Simulation summary

r2SCAN run on ordered MgSe₀.₅S₀.₅ (#166), absolute temperature 300 K finished: cutoff frequency for 50% of the phonon heat transport = 86 cm^-1, cutoff frequency for 90% of the phonon heat transport = 218 cm^-1
r2SCAN run on K₂Si₄O₉ (potassium tetrasilicate) (#176), absolute temperature 600 K finished: cutoff frequency for 50% of the phonon heat transport = 94 cm^-1, cutoff frequency for 90% of the phonon heat transport = 483 cm^-1
r2SCAN+rVV10 run on Cu₃NbTe₂Se₂ (#35), absolute temperature 300 K finished: cutoff frequency for 50% of the phonon heat transport = 36 cm^-1, cutoff frequency for 90% of the phonon heat transport = 67 cm^-1
r2SCAN run on Hf₃Ge (#86), absolute temperature 300 K finished: cutoff frequency for 50% of the phonon heat transport = 37 cm^-1, cutoff frequency for 90% of the phonon heat transport = 92 cm^-1
r2SCAN run on Ac4O2S3F2 (P-3m1), at 600 K finished: cutoff frequency for 50% of the phonon heat transport = 53 cm^-1, cutoff frequency for 90% of the phonon heat transport = 113 cm^-1
r2SCAN+rVV10 run on Mg₃In₂S₆ (#146), absolute temperature 600 K finished: cutoff frequency for 50% of the phonon heat transport = 35 cm^-1, cutoff frequency for 90% of the phonon heat transport = 136 cm^-1
r2SCAN run on SrRhRuO₆ (#149), absolute temperature 600 K finished: cutoff frequency for 50% of the phonon heat transport = 68 cm^-1, cutoff frequency for 90% of the phonon heat transport = 266 cm^-1
r2SCAN run on ErBi₂O₄I (#123), absolute temperature 600 K finished: cutoff frequency for 50% of the phonon heat transport = 65 cm^-1, cutoff frequency for 90% of the phonon heat transport = 315 cm^-1
r2SCAN run on AgPt₂Se₃ (#164), absolute temperature 600 K finished: cutoff frequency for 50% of the phonon heat transport = 34 cm^-1, cutoff frequency for 90% of the phonon heat transport = 137 cm^-1
r2SCAN+rVV10 run on KGdTe4 (P4/nbm), at 600 K finished: cutoff frequency for 50% of the phonon heat transport = 36 cm^-1, cutoff frequency for 90% of the phonon heat transport = 81 cm^-1
r2SCAN run on AgAuS₄ (#13), absolute temperature 600 K finished: cutoff frequency for 50% of the phonon heat transport = 29 cm^-1, cutoff frequency for 90% of the phonon heat transport = 92 cm^-1
r2SCAN+rVV10 run on LaSeF (lanthanum fluoroselenide) (#62), absolute temperature 300 K finished: cutoff frequency for 50% of the phonon heat transport = 39 cm^-1, cutoff frequency for 90% of the phonon heat transport = 124 cm^-1
r2SCAN run on Sr2GdCu2RuO8 (P4/mbm), at 300 K finished: cutoff frequency for 50% of the phonon heat transport = 76 cm^-1, cutoff frequency for 90% of the phonon heat transport = 379 cm^-1
r2SCAN run on chalcopyrite MgSiP2 (I-42d), at 600 K finished: cutoff frequency for 50% of the phonon heat transport = 72 cm^-1, cutoff frequency for 90% of the phonon heat transport = 199 cm^-1
r2SCAN run on ordered Sn₀.₅Ge₀.₂₅Si₀.₂₅ (#122), absolute temperature 600 K finished: cutoff frequency for 50% of the phonon heat transport = 35 cm^-1, cutoff frequency for 90% of the phonon heat transport = 70 cm^-1
r2SCAN run on BaMgAsF (P4/nmm), at 300 K finished: cutoff frequency for 50% of the phonon heat transport = 55 cm^-1, cutoff frequency for 90% of the phonon heat transport = 224 cm^-1
r2SCAN run on CaPdTe (#194), absolute temperature 300 K finished: cutoff frequency for 50% of the phonon heat transport = 39 cm^-1, cutoff frequency for 90% of the phonon heat transport = 109 cm^-1
r2SCAN+rVV10 run on BiSbTe3 (P21/m), at 300 K finished: cutoff frequency for 50% of the phonon heat transport = 19 cm^-1, cutoff frequency for 90% of the phonon heat transport = 85 cm^-1
r2SCAN run on rocksalt indium mononitride (#225), absolute temperature 300 K finished: cutoff frequency for 50% of the phonon heat transport = 73 cm^-1, cutoff frequency for 90% of the phonon heat transport = 214 cm^-1
r2SCAN run on YbAsO4 (I41/amd), at 300 K finished: cutoff frequency for 50% of the phonon heat transport = 64 cm^-1, cutoff frequency for 90% of the phonon heat transport = 155 cm^-1
r2SCAN run on BaYSi₄N₇ (#186), absolute temperature 600 K finished: cutoff frequency for 50% of the phonon heat transport = 73 cm^-1, cutoff frequency for 90% of the phonon heat transport = 320 cm^-1
r2SCAN+U run on CuCr3O8 (C2/m), at 600 K finished: cutoff frequency for 50% of the phonon heat transport = 82 cm^-1, cutoff frequency for 90% of the phonon heat transport = 346 cm^-1
r2SCAN run on Nd₃GaO₆ (#36), absolute temperature 300 K finished: cutoff frequency for 50% of the phonon heat transport = 49 cm^-1, cutoff frequency for 90% of the phonon heat transport = 134 cm^-1
r2SCAN+rVV10 run on ZnIn₂Te₃S (#1), absolute temperature 300 K finished: cutoff frequency for 50% of the phonon heat transport = 29 cm^-1, cutoff frequency for 90% of the phonon heat transport = 54 cm^-1